Calculated properties

Ti2VC3 [Immm, #71] by r²SCAN → formation energy from the elements -0.83 eV per atom
CdZnSiTe4 [I-4, #82] by r²SCAN → formation energy from the elements -0.36 eV per atom
CdTe3 [Im-3m] by r²SCAN → formation energy from the elements -0.18 eV per atom
Po2Te [C2, #5] by r²SCAN → formation energy from the elements -0.04 eV per atom
CaGaSiAs3 [Cc, #9] by r2SCAN+rVV10 → formation energy from the elements -0.53 eV per atom
LaSi2 [P6/mmm] by r²SCAN → formation energy from the elements -0.67 eV per atom; vs experiment: LaSi2 (I41/amd): formation enthalpy -183 kJ/mol, or -0.633 eV/atom (298 K)
Be15FeO16 [Cm, #8] by r2SCAN+U → formation energy from the elements -2.89 eV per atom
MgBe4Te5 [P2_1, #4] by HSEsol → formation energy from the elements -0.57 eV per atom
Ca2O [Fm-3m, #225] by r²SCAN → formation energy from the elements -1.38 eV per atom
Ca2AuBi [Fm-3m, #225] by r2SCAN+rVV10 → formation energy from the elements -0.92 eV per atom
GeNb9O9Cl20F [Cm, #8] by r²SCAN → formation energy from the elements -2.00 eV per atom
AlB2-type manganese diboride by r²SCAN → formation energy from the elements -0.34 eV per atom; vs experiment: formation enthalpy -94.14 kJ/mol, or -0.3252 eV/atom (298 K)
Ti3Ta5 [P-4m2, #115] by r²SCAN → formation energy from the elements 0.06 eV per atom
CsNaSn2Sb2 [P3m1] by r2SCAN+rVV10 → formation energy from the elements -0.38 eV per atom
PbBi3Sb6 [R3m, #160] by r2SCAN+rVV10 → formation energy from the elements 0.01 eV per atom
K2Mg4SiAs2 [I4/mmm, #139] by r²SCAN → formation energy from the elements -0.64 eV per atom